BaCrN4Pu2 in Cmcm, #63
functional: r2SCAN
unsigned on-site spin magnetic moment (Cr, w/ SOC): 1.98 μB
unsigned on-site spin magnetic moment (Pu, w/ SOC): 3.89 μB
unsigned on-site spin magnetic moment (N, w/ SOC): 0.19 μB
total spin moment (SOC included): 11.65 μB per formula unit

Au6TiZr in C2/m, #12
functional: r2SCAN
unsigned on-site spin magnetic moment (Ti, w/ SOC): 0.66 μB

As2O6Yb in P-31m, #162
functional: r2SCAN
unsigned on-site spin magnetic moment (Yb, w/ SOC): 0.08 μB

MnSeTeZn in R3m, #160
functional: r²SCAN+rVV10
unsigned on-site spin magnetic moment (Mn, w/ SOC): 4.28 μB